Calculated properties

Formula; Symmetry; System; Theory; Remark; Result
hexagonal titanium disilicide; #180; C40 structure, uniaxial tension along [0001], all other stress components relaxed; r²SCAN; past the first instability in r2SCAN; "length of the most stretched Si–Si bond at 12.5% tensile strain 2.787 Å; length of the most stretched Si–Si bond at 15% tensile strain 2.834 Å; length of the most stretched Si–Si bond at 17.5% tensile strain 2.882 Å; length of the most stretched Si–Si bond at 20% tensile strain 2.931 Å; length of the most stretched Si–Si bond at 22.5% tensile strain 2.978 Å; length of the most stretched Si–Si bond at 25% tensile strain 3.027 Å"
orthorhombic zirconium disilicide; #63; C49 (axes c < a < b), (100)-plane shear along [001], relaxed shear with all other stresses zero; r²SCAN; -; "separation of the neighboring silicon atoms pulled apart most when sheared to 0% strain 2.600 Å; separation of the neighboring silicon atoms pulled apart most when sheared to 1.4% strain 2.618 Å; separation of the neighboring silicon atoms pulled apart most when sheared to 3.5% strain 2.648 Å; separation of the neighboring silicon atoms pulled apart most when sheared to 7% strain 2.702 Å; separation of the neighboring silicon atoms pulled apart most when sheared to 10.5% strain 2.761 Å"